First-principles data

formula	space group	method	remark	total magnetic moment per atom [μ_B/atom]
ZrMo₂O₈	Pmn2₁, no. 31	r2SCAN meta-GGA	-	0.00
CaLa5Sn3	Pnma	r2SCAN meta-GGA	-	0.55
Cs₂Pd₃S₄	Fmmm, no. 69	r2SCAN meta-GGA	-	0.00
Mg₇ReO₆(O₂)₅	P1, no. 1	PBE0	the magnetic order is undecided	0.04
zinc-blende AlP	-	HSE06+D3	-	0.00
Nb₆InBi	Pm-3, no. 200	r2SCAN+rVV10	-	0.09
Gd₃InO₆	R-3, no. 148	r2SCAN+rVV10	-	0.00
Sr2BeN2	C2/m	HSE06 hybrid DFT	-	0.00
Mg₁₃Pt₂	P-1, no. 2	r2SCAN meta-GGA	-	0.00
In₁₇Al₁₈SnP₃₆	Pm, no. 6	r2SCANh	-	0.00
TaMnB₃	Cmcm, no. 63	r2SCAN meta-GGA	-	0.00
FeZn	P4/mmm, no. 123	r2SCAN meta-GGA	-	1.26
NaPt3B	P6/mmm	r2SCAN meta-GGA	-	0.00
Cu₇Ag	Pmmm, no. 47	r2SCAN meta-GGA	-	0.00
Ti15TcS32	Cm	r2SCAN meta-GGA	-	0.00
TaPd₇	C2/m, no. 12	r2SCAN meta-GGA	-	0.00
KVMoO6	Pnma	HSE06 hybrid DFT	-	0.00
Mg₂Ir₅SiB₂	P4/mbm, no. 127	DFT (PBEsol)	-	0.00
Pd₅AlTe	P4/mmm, no. 123	r2SCAN meta-GGA	-	0.00
tetragonal PdS	-	r2SCAN+rVV10	-	0.00
LaNi₅Si₂	Immm, no. 71	r2SCAN meta-GGA	-	0.00
Zn₃O(SO₄)₂	P2₁/m, no. 11	r2SCAN meta-GGA	-	0.00
NdVO₃	Pnma, no. 62	r2SCAN+U+rVV10	4f moments left out	0.00
Ta4Nb2C5	C2/m	DFT-LDA	-	0.00
AlB2-type LuSi₂	-	r2SCAN meta-GGA	-	0.00
Sr3LaO4	C2/m	r2SCAN meta-GGA	-	0.00
Fe3Si2	R-3m	r2SCAN meta-GGA	-	0.00
ordered BeGe₀.₅Si₀.₅N₂	Pc, no. 7	r2SCAN+rVV10	-	0.00
Mo2CuAl5	P4/mmm	r2SCAN meta-GGA	-	0.00
Sc₂CoP	Amm2, no. 38	r2SCAN meta-GGA	-	0.00
Ta₆CN₂	P-31m, no. 162	r2SCAN meta-GGA	-	0.00
Sc₃ZrO	Cm, no. 8	r2SCAN meta-GGA	-	0.00